Relaxed structures from a DFT study of the reaction Mg (adatom) + Ga (top layer) → Mg (top layer) + Ga (adatom) (incorporation of an adatom) on clean GaAs(110)

They can include metastable forms and reference structures, such as a clean host or a free molecule. Learned potentials proposed many of the starting structures, and made any amorphous part.

A slab (As30Ga30H12Mg), relaxed in r2SCAN+rVV10 with the first 24 atoms held:
73
Lattice="11.9806 0 0 0 11.2954 0 0 0 25" pbc="T T F"
H 0 0.529 6.033
H 3.994 0.529 6.033
H 7.987 0.529 6.033
H 1.997 3.73 6
H 5.99 3.73 6
H 9.984 3.73 6
H 0 6.176 6.033
H 3.994 6.176 6.033
H 7.987 6.176 6.033
H 1.997 9.378 6
H 5.99 9.378 6
H 9.984 9.378 6
As 0 1.412 7.282
As 3.994 1.412 7.282
As 7.987 1.412 7.282
Ga 1.997 2.824 7.282
Ga 5.99 2.824 7.282
Ga 9.984 2.824 7.282
As 0 7.06 7.282
As 3.994 7.06 7.282
As 7.987 7.06 7.282
Ga 1.997 8.472 7.282
Ga 5.99 8.472 7.282
Ga 9.984 8.472 7.282
Ga 0.017 5.557 9.229
Ga 7.979 5.552 9.208
Ga 7.979 11.207 9.213
As 5.986 4.149 9.306
As 2.017 4.16 9.3
As 9.992 4.164 9.301
Ga 4.012 5.589 9.256
As 1.986 9.793 9.31
As 5.973 9.815 9.297
As 9.988 9.812 9.277
Ga 0 11.232 9.253
Ga 3.976 11.226 9.254
As 7.976 1.315 11.194
As 7.968 7.011 11.177
Ga 10.026 8.334 11.195
As 3.973 1.316 11.287
As 11.966 1.319 11.285
Ga 1.977 2.739 11.276
Ga 5.975 2.718 11.281
Ga 9.953 2.741 11.278
As 0.009 6.898 11.277
As 4.024 6.975 11.304
Ga 1.999 8.359 11.286
Ga 6.003 8.478 11.329
Ga 7.965 5.578 13.123
As 10.052 9.782 13.14
Ga 8.266 0.16 13.348
As 1.942 4.133 13.3
As 5.975 4.106 13.313
Ga 3.978 5.541 13.335
Ga 11.886 5.493 13.341
As 2.052 9.814 13.269
As 6.145 10.001 13.33
Ga 0.037 11.218 13.345
As 9.872 4.031 13.389
Ga 4.032 11.289 13.385
Ga 10.127 8.026 14.731
Ga 2.011 7.973 14.817
Ga 5.903 8.094 14.772
Ga 9.368 1.81 14.89
Ga 1.777 2.284 14.882
Ga 5.883 2.54 15.261
As 8.012 6.97 15.265
As 11.737 1.067 15.489
As 3.86 1.17 15.546
As 0.015 6.757 15.491
As 4.017 6.792 15.487
Mg 8.45 4.52 15.869
As 7.756 2.292 16.76

A slab (As30Ga30H12Mg), relaxed in r2SCAN+rVV10 with the first 24 atoms held:
73
Lattice="11.9806 0 0 0 11.2954 0 0 0 25" pbc="T T F"
H 0 0.529 6.033
H 3.994 0.529 6.033
H 7.987 0.529 6.033
H 1.997 3.73 6
H 5.99 3.73 6
H 9.984 3.73 6
H 0 6.176 6.033
H 3.994 6.176 6.033
H 7.987 6.176 6.033
H 1.997 9.378 6
H 5.99 9.378 6
H 9.984 9.378 6
As 0 1.412 7.282
As 3.994 1.412 7.282
As 7.987 1.412 7.282
Ga 1.997 2.824 7.282
Ga 5.99 2.824 7.282
Ga 9.984 2.824 7.282
As 0 7.06 7.282
As 3.994 7.06 7.282
As 7.987 7.06 7.282
Ga 1.997 8.472 7.282
Ga 5.99 8.472 7.282
Ga 9.984 8.472 7.282
Ga 4.015 5.568 9.238
Ga 7.98 5.576 9.244
Ga 11.968 5.557 9.232
Ga 3.999 11.222 9.248
Ga 11.977 11.216 9.23
As 5.998 4.149 9.3
As 2.002 4.174 9.278
As 9.971 4.155 9.299
As 1.995 9.808 9.286
As 5.999 9.81 9.298
As 9.977 9.81 9.292
Ga 7.985 11.238 9.262
As 11.977 1.349 11.229
Ga 2.001 2.763 11.245
Ga 1.985 8.304 11.19
Ga 9.984 8.366 11.244
As 7.972 1.327 11.305
As 4.005 1.353 11.257
Ga 9.966 2.746 11.283
Ga 5.997 2.798 11.326
As 7.995 6.936 11.289
As 11.955 6.921 11.266
As 4.017 6.964 11.256
Ga 6.01 8.388 11.269
As 1.988 9.753 13.138
As 2.022 4.268 13.204
As 9.988 9.799 13.225
Ga 0.017 11.198 13.204
Ga 3.955 11.204 13.246
As 9.991 4.111 13.333
As 5.994 9.834 13.264
As 5.96 4.143 13.357
Ga 7.956 5.544 13.362
Ga 11.96 5.618 13.387
Ga 4.05 5.664 13.357
Ga 8.01 11.241 13.376
Ga 1.991 2.446 14.717
Ga 5.981 8.006 14.844
Ga 9.976 7.997 14.831
Ga 9.886 2.229 14.89
Mg 6.077 2.284 15.117
Ga 1.963 8.207 15.067
As 0.088 1.173 15.368
As 3.78 1.059 15.459
As 7.979 6.814 15.487
As 11.971 6.84 15.52
As 3.969 6.871 15.513
As 8.123 0.877 15.648
Ga 1.966 10.607 16.056

A slab (As30Ga30H12Mg), relaxed in r2SCAN+rVV10 with the first 24 atoms held:
73
Lattice="11.9806 0 0 0 11.2954 0 0 0 25" pbc="T T F"
H 0 0.529 6.033
H 3.994 0.529 6.033
H 7.987 0.529 6.033
H 1.997 3.73 6
H 5.99 3.73 6
H 9.984 3.73 6
H 0 6.176 6.033
H 3.994 6.176 6.033
H 7.987 6.176 6.033
H 1.997 9.378 6
H 5.99 9.378 6
H 9.984 9.378 6
As 0 1.412 7.282
As 3.994 1.412 7.282
As 7.987 1.412 7.282
Ga 1.997 2.824 7.282
Ga 5.99 2.824 7.282
Ga 9.984 2.824 7.282
As 0 7.06 7.282
As 3.994 7.06 7.282
As 7.987 7.06 7.282
Ga 1.997 8.472 7.282
Ga 5.99 8.472 7.282
Ga 9.984 8.472 7.282
Ga 0 5.565 9.239
Ga 3.991 5.565 9.235
Ga 7.989 5.565 9.236
Ga 0 11.23 9.244
As 1.995 4.153 9.299
As 5.99 4.161 9.285
As 9.986 4.155 9.298
As 1.99 9.814 9.289
As 5.99 9.813 9.286
As 9.991 9.812 9.291
Ga 3.992 11.229 9.255
Ga 7.989 11.227 9.25
Ga 5.992 8.33 11.206
Ga 1.971 8.371 11.238
Ga 10.008 8.37 11.243
As 0.001 1.323 11.278
As 4.007 1.341 11.277
As 7.973 1.348 11.264
Ga 2.002 2.743 11.283
Ga 9.982 2.743 11.279
Ga 5.987 2.805 11.296
As 0 6.912 11.288
As 3.965 6.964 11.25
As 8.015 6.958 11.256
As 2 9.798 13.221
As 5.989 9.804 13.164
As 9.979 9.804 13.226
As 2.039 4.134 13.317
As 9.946 4.135 13.314
As 5.986 4.241 13.26
Ga 4.017 5.641 13.337
Ga 7.96 5.635 13.345
Ga 0.003 11.202 13.308
Ga 3.99 11.233 13.314
Ga 7.988 11.24 13.289
Ga 0.002 5.53 13.379
Ga 1.991 7.999 14.822
Ga 9.989 7.997 14.821
Ga 1.982 2.253 14.866
Ga 10.051 2.26 14.861
Ga 5.987 8.122 14.941
Mg 5.941 2.476 15.036
As 0.016 1.037 15.527
As 8.027 1.056 15.493
As 0 6.805 15.496
As 3.994 6.848 15.501
As 7.985 6.851 15.504
As 3.933 0.97 15.551
Ga 6.109 10.609 16.109

A slab (As30Ga30H12Mg), relaxed in r2SCAN+rVV10 with the first 24 atoms held:
73
Lattice="11.9806 0 0 0 11.2954 0 0 0 25" pbc="T T F"
H 0 0.529 6.033
H 3.994 0.529 6.033
H 7.987 0.529 6.033
H 1.997 3.73 6
H 5.99 3.73 6
H 9.984 3.73 6
H 0 6.176 6.033
H 3.994 6.176 6.033
H 7.987 6.176 6.033
H 1.997 9.378 6
H 5.99 9.378 6
H 9.984 9.378 6
As 0 1.412 7.282
As 3.994 1.412 7.282
As 7.987 1.412 7.282
Ga 1.997 2.824 7.282
Ga 5.99 2.824 7.282
Ga 9.984 2.824 7.282
As 0 7.06 7.282
As 3.994 7.06 7.282
As 7.987 7.06 7.282
Ga 1.997 8.472 7.282
Ga 5.99 8.472 7.282
Ga 9.984 8.472 7.282
Ga 4.005 5.562 9.229
Ga 7.981 5.572 9.239
Ga 11.977 5.551 9.224
Ga 11.97 11.225 9.242
As 5.997 4.147 9.302
As 2.001 4.152 9.296
As 9.973 4.152 9.3
As 1.995 9.829 9.273
As 5.997 9.814 9.294
As 9.978 9.815 9.289
Ga 4.005 11.23 9.256
Ga 7.985 11.24 9.264
Ga 2.004 2.673 11.228
As 0.001 6.957 11.232
As 3.988 6.998 11.222
Ga 1.982 8.396 11.219
Ga 9.994 8.381 11.245
As 4.029 1.311 11.295
As 7.975 1.296 11.32
As 11.956 1.308 11.275
Ga 9.963 2.733 11.279
Ga 6.002 2.776 11.315
As 7.993 6.975 11.26
Ga 5.997 8.402 11.269
As 2.015 4.127 13.213
Ga 0.003 5.535 13.242
Ga 4.016 5.569 13.208
As 2 9.896 13.16
As 9.966 4.143 13.292
As 5.982 4.162 13.319
Ga 7.957 5.562 13.281
As 5.974 9.817 13.29
As 10.001 9.782 13.254
Ga 3.993 0.019 13.43
Ga 8.004 11.238 13.438
Ga 11.967 11.273 13.372
Ga 1.988 8.115 14.712
Ga 6.062 7.97 14.834
Ga 9.925 7.96 14.827
Ga 9.958 2.284 14.873
Ga 2.018 2.361 14.96
Mg 6.014 2.32 15.103
As 0.077 6.823 15.397
As 3.917 6.845 15.379
As -0.001 1.182 15.519
As 7.991 6.705 15.517
As 3.873 1.039 15.623
As 8.125 0.992 15.614
Ga 2.045 4.919 16.12

A slab (As30Ga30H12Mg), relaxed in r2SCAN+rVV10 with the first 24 atoms held:
73
Lattice="11.9806 0 0 0 11.2954 0 0 0 25" pbc="T T F"
H 0 0.529 6.033
H 3.994 0.529 6.033
H 7.987 0.529 6.033
H 1.997 3.73 6
H 5.99 3.73 6
H 9.984 3.73 6
H 0 6.176 6.033
H 3.994 6.176 6.033
H 7.987 6.176 6.033
H 1.997 9.378 6
H 5.99 9.378 6
H 9.984 9.378 6
As 0 1.412 7.282
As 3.994 1.412 7.282
As 7.987 1.412 7.282
Ga 1.997 2.824 7.282
Ga 5.99 2.824 7.282
Ga 9.984 2.824 7.282
As 0 7.06 7.282
As 3.994 7.06 7.282
As 7.987 7.06 7.282
Ga 1.997 8.472 7.282
Ga 5.99 8.472 7.282
Ga 9.984 8.472 7.282
Ga 0 5.559 9.231
Ga 3.997 5.561 9.23
Ga 7.984 5.561 9.23
Ga 0 11.233 9.248
As 5.99 4.145 9.305
As 1.996 4.153 9.297
As 9.985 4.153 9.297
As 1.99 9.814 9.289
As 5.99 9.828 9.276
As 9.99 9.814 9.289
Ga 3.987 11.233 9.256
Ga 7.994 11.233 9.256
As 3.99 6.987 11.227
As 7.991 6.987 11.227
Ga 1.975 8.372 11.24
Ga 5.99 8.407 11.234
Ga 10.006 8.372 11.24
As 0 1.303 11.291
As 3.98 1.318 11.293
As 8.001 1.318 11.293
Ga 1.991 2.741 11.279
Ga 5.99 2.726 11.29
Ga 9.989 2.741 11.279
As 0 6.928 11.267
Ga 4.023 5.573 13.231
Ga 7.958 5.573 13.231
As 2.006 9.786 13.236
As 9.975 9.786 13.236
As 5.99 9.932 13.171
As 2.02 4.146 13.298
As 5.99 4.148 13.294
As 9.961 4.146 13.298
Ga 0 5.535 13.323
Ga 3.956 0 13.407
Ga 8.025 0 13.407
Ga 0 11.212 13.366
Ga 5.99 8.142 14.709
Ga 1.927 7.985 14.826
Ga 10.053 7.984 14.826
Ga 2.011 2.278 14.868
Ga 9.97 2.277 14.867
Mg 5.99 2.29 15.132
As 4.058 6.873 15.384
As 7.922 6.872 15.383
As 0 1.144 15.495
As 0 6.72 15.526
As 3.851 0.996 15.609
As 8.129 0.996 15.609
Ga 5.989 5.032 16.195
